NiCs2Br5 [I4mm], (1 0 0) face, 11.3 Å slab | PBEsol | largest on-site spin moment 0.666 μ_B
B2 AlIr [Pm-3m], Mo(Al), on 1 of 16 sublattice sites | PBEsol | average DOS within approximately ±0.4 eV of the Fermi level 0.510 states/eV per atom | spin polarisation in the vicinity of the Fermi level 19.00 % | total spin moment ms of the cell 2.329 μ_B | largest on-site spin moment 1.296 μ_B